{"compound": "orthorhombic KLaO6Ti2", "space_group": "No. 44", "method": "RS-DDH", "calculated smallest direct gap [eV]": 3.494}
{"compound": "Fr4ClBr3", "space_group": "Pm-3m", "method": "vdW-DF2", "calculated smallest direct gap [eV]": 3.452}